Computed values

## atomic O adsorbed on α-cristobalite SiO2(101) with 4.9 NH2 per nm², surface concentration 0.61E14 cm-2
RPBE-D3//r2SCAN+rVV10 results
remark: not checked against measurements; the surface is metastable, as it has a lower form; at best metastable, as a reacted form is lower in r2SCAN+rVV10
adsorption energy, defined as E(adsorbate/surface) − E(surface) − E(free adsorbate): -2.06 eV
E(adsorbate/surface) − E(surface) − ½E(O2): 0.84 eV